| compound | symmetry | functional | colour parameter L* | CIELAB a* (+ red, − green) | b* | CIE 1976 a,b chroma |
|---|---|---|---|---|---|---|
| Y4SiSbTe2 | P2/m | r2SCAN+rVV10 | 67 | -1 | 6 | 6 |
| Pt3IrS8 | R-3m | r2SCAN+rVV10 | 68 | -1 | -4 | 4 |
| Ni8PdS8 | Fm-3m | DFT-r2SCAN | 80 | -8 | -3 | 8 |
| YScZnAl | F-43m | DFT-r2SCAN | 79 | 1 | 3 | 4 |
| Ni6AlGe | P4/mmm | DFT-r2SCAN | 86 | -3 | 5 | 6 |
| MgZr2Ir2 | Immm | DFT-r2SCAN | 72 | 5 | -4 | 6 |
| Ag2Au7Al2 | Imm2 | DFT-r2SCAN | 89 | -2 | 8 | 8 |
| Y2Pd4In3 | Cmce | DFT-r2SCAN | 78 | 4 | 8 | 9 |
| Rh4SiSb3 | Pm | DFT-r2SCAN | 77 | -1 | 4 | 4 |
| SrAg2Ga | P63/mmc | DFT-r2SCAN | 78 | 4 | -3 | 5 |
| Sr2Ca3Mg4 | P-3m1 | DFT-r2SCAN | 83 | 0.00 | 5 | 5 |
| TiMnSn | P63/mmc | DFT-r2SCAN | 75 | -2 | 4 | 5 |